Simulation summary

formula; system; theory; remark; electron energy at the peak of the ionisation cross section [eV]
gaseous InMeI2; name: diiodo(methyl)indium; binary-encounter-Bethe (BEB) theory on G0W0 levels//ωB97X-D3(BJ); not checked against measurements; 59
gaseous BH(NH3); name: amminehydridoboron; binary-encounter-Bethe (BEB) theory on G0W0 levels//ωB97X-D3(BJ); "not checked against measurements; a ground state's spin is unsure"; 58
gaseous B(NH2)2; name: diamidoboron; binary-encounter-Bethe (BEB) theory on G0W0 levels//ωB97X-D3(BJ); not checked against measurements; 73
gaseous SbH2(NEtMe); name: (ethylmethylamido)dihydridoantimony; binary-encounter-Bethe (BEB) theory on G0W0 levels//ωB97X-D3(BJ); not checked against measurements; 66
gaseous OPh; name: phenoxyl radical; binary-encounter-Bethe (BEB) theory on G0W0 levels//ωB97X-D3(BJ); not checked against measurements; 78
gaseous SbF2Cl; name: chlorodifluoroantimony; binary-encounter-Bethe (BEB) theory on G0W0 levels//ωB97X-D3(BJ); not checked against measurements; 84
gaseous CH3CF2; name: 1,1-difluoroethyl radical; binary-encounter-Bethe (BEB) theory on G0W0 levels//ωB97X-D3(BJ); not checked against measurements; 99
gaseous (SiH3)2O; name: disiloxane; binary-encounter-Bethe (BEB) theory on G0W0 levels//ωB97X-D3(BJ); not checked against measurements; 70
gaseous GaBr3(SMe2); name: tribromo(dimethyl sulfide)gallium; binary-encounter-Bethe (BEB) theory on G0W0 levels//ωB97X-D3(BJ); not checked against measurements; 65
gaseous MgH(iPr); name: hydrido(isopropyl)magnesium; binary-encounter-Bethe (BEB) theory on G0W0 levels//ωB97X-D3(BJ); not checked against measurements; 63
gaseous GeCl4(PMe3); name: tetrachloro(trimethylphosphine)germanium; binary-encounter-Bethe (BEB) theory on G0W0 levels//ωB97X-D3(BJ); not checked against measurements; 67
gaseous SiH(OMe); name: hydrido(methoxo)silicon; binary-encounter-Bethe (BEB) theory on G0W0 levels//ωB97X-D3(BJ); not checked against measurements; 70